DFT results

Calculations on beta-Fe₂PO₅ (pressurized to 5 GPa) with DFT (r2SCAN) yield a change in volume of -2.644 %.